DFT results

At the r2SCAN level, Co₅Pd₃Si₂Ge₂ in Pmm2, no. 25 shows a density of electronic states g(E) within roughly 0.4 eV on either side of the Fermi level of 0.601 states/eV per atom, a spin polarization near the Fermi level of -10.03 % and a highest spin moment of any atom of 1.394 μ_B.
At the r2SCAN level, TiNbO4 in P21 shows a density of electronic states g(E) within roughly 0.4 eV on either side of the Fermi level of 0.275 states/eV per atom, a spin polarization near the Fermi level of 61.88 % and a highest spin moment of any atom of 0.753 μ_B.
At the RPBE level, SnSi₂CGe₂ in P3m1, no. 156 (at 10 GPa) shows a density of electronic states g(E) within roughly 0.4 eV on either side of the Fermi level of 0.142 states/eV per atom.
At the PBE level, SnSb in P63/mmc shows a density of electronic states g(E) within roughly 0.4 eV on either side of the Fermi level of 0.458 states/eV per atom.